Computed values

MACE-MPA-0 (machine-learned potential) predicts that Cu4CoSi2S7 [C2] (remark: not the ground state) has an E_f of -0.42 eV atom⁻¹.
PBEsol+DMFT gives tetragonal VMn₄Mo₅ [P4/mmm] a long-time d-shell moment in the paramagnet (maximum over sites) of 0.987 μ_B, a maximum equal-time d-shell moment of 2.140 μ_B and a mass enhancement m*/m of 1.750.
GW (G₀W₀@PBEsol) gives an atomically thin sheet of ScGeBiTe₄ (isotropic in-plane strain of +1.5%) (remark: doubtful: the step to a band edge, which was taken from another method's bands, may not hold here) a calculated bandgap of 1.28 eV.
LDA predicts that triclinic TiSOCl₆ [P1̄] (under 2 GPa) has a calculated lowest direct bandgap of 2.183 eV.
HSE12 gives orthorhombic W₂Ru₅Al [Amm2] a cell volume per atom of 13.9 Å3/atom.
r2SCAN+rVV10 gives Ti5Ta [P-62m] an E_f of 0.06 eV atom⁻¹.
PBEsol predicts that AlWTiHf2N5 [Imm2] (on the lattice of CrWTiHf2N5) has an avg. NN distance rNN of 2.120 Å and an average Al-site bond length (6 nearest neighbors) of 2.079 Å.
PBEsol gives trigonal HfGeSi₂O₈ [P3] (under biaxial strain of -1.6% in the (0001) plane) a cell volume per atom of 18.2 Å3/atom.
GFN1-xTB (tight binding) predicts that tetragonal ordered Ta₀.₁Nb₀.₉ [P4/mmm] (remark: without LO-TO splitting) has a highest optical phonon frequency at Γ of 170 cm^-1.
MACE-MPA-0 (machine-learned potential) predicts that rhombohedral Nb₂CSe₂ [R3̄m] (remark: doubtful: it includes the strain energy of another functional's geometry) has an E_f of -0.77 eV atom⁻¹.
PBEsol+DMFT predicts that TiCoNi2 [P4/mmm] (+2% biaxial strain in the (001) plane) has a long-time d-shell moment in the paramagnet (maximum over sites) of 0.352 μ_B, a maximum equal-time d-shell moment of 1.613 μ_B and a mass enhancement m*/m of 1.580.
PET-OMat-S (machine-learned potential) predicts that rhombohedral Sc₄Ni₃In [R3̄m] (remark: without LO-TO splitting) has a highest optical phonon frequency at Γ of 244 cm^-1.
HSE06 predicts that NaRhAs [P213] (on the lattice of SrRhAs) has a calculated bandgap of 0.00 eV.
HSE06+D3 gives GaBiS [C2/m] a cell volume per atom of 27.8 Å3/atom.
HISS predicts that trigonal BaCdIrZn₆ [P3m1] has a cell volume per atom of 19.2 Å3/atom.
HSE06+D3(BJ) gives YInCl6 [C2/m] a calculated bandgap of 5.15 eV.
HSE06 predicts that beta-MoSi₂ [P6₂22] (under biaxial strain of +1.6% in the (101̄0) plane) has a calculated lowest direct bandgap of 1.134 eV, an elastic strain energy of 10.94 meV/atom and a mean in-plane stress (negative in compression) of 8.270 GPa.
PBEsol+D3 predicts that trigonal CsAgGeF₆ [P312] has a bulk modulus of 29 GPa.
PBEsol predicts that MgHgZn2S4 [I-42m] has an average electron effective mass of 0.17 m₀.
HSE06 predicts that trigonal Co₂AlGa₂ [P3̄m1] (lattice parameters set to Co₂AlSi₂ values) has a calculated bandgap of 0.00 eV.
evGW0@r2SCAN gives monoclinic Na₃TaF₈ [C2/c] (under biaxial strain of -2% in the (100) plane) a calculated bandgap of 10.09 eV.
MACE-MPA-0 (machine-learned potential) gives Mn2Fe3Al4 [P-3m1] an E_f of -0.27 eV atom⁻¹.
rVV10 gives ZrVS3Se [Pm] (-1.5% uniaxial strain along [010]) a cell volume per atom of 21.0 Å3/atom.
TM predicts that orthorhombic CrCo₂B₄ [Immm] has a mean density of states in a window of roughly ±0.2 eV centred on EF of 0.399 states/eV per atom.
WC gives monoclinic ScGaInYN₄ [Pm] a calculated bandgap of 1.56 eV.
HSE06 predicts that trigonal Pb₃Nb₂SnO₉ [P3̄m1] has a mean density of states in a window of roughly ±0.4 eV centred on EF of 0.303 states/eV per atom.
r2SCAN predicts that tetragonal Sn₂Ge₂SeTe₃ [I4/mmm] has a cell volume per atom of 28.3 Å3/atom.
HSE06 predicts that rhombohedral CaAsO₃ [R3̄] has a threshold energy for strong absorption (10 per micrometer) of 3.168 eV, an optical reflectivity at a wavelength of 589 nm of 17.34 %, a n at 589 nm of 2.427, an optical constant k at λ = 589 nm of 0.000, a n at 193 nm of 1.917 and an optical constant k at λ = 193 nm of 0.803.
PBEsol predicts that monoclinic Nb₂PdS₄ [C2/m] has a S-site bond distance averaged over the first neighbor shell of 2.499 Å.
PBEsol gives trigonal Ni₂AgAl₃ [P3m1] a bulk modulus of 129 GPa.
r2SCAN gives hexagonal Hf₃Zr₃PdSb₂ [P6̄2m] (under biaxial strain of +1.5% in the (0001) plane) (remark: doubtful) an elastic strain energy of 6.934 meV/atom.
r2SCAN gives monoclinic Co₃NiAl₂ [Cm] an E_f of -0.20 eV atom⁻¹.